Computed values

- gaseous AuCl(PH3), name: chloro(phosphine)gold: ωB97X-D3(BJ) distance between the gold and chlorine atoms 2.264 Å, distance between the gold and phosphorus atoms 2.221 Å, angle between the Au–Cl and Au–P bonds 180 degrees